Simulation summary

| Compound | Space group | Theory | Cohesive energy [eV/atom] |
|---|---|---|---|
| V6O13 | C2/m | r²SCAN+rVV10 | 6.14 |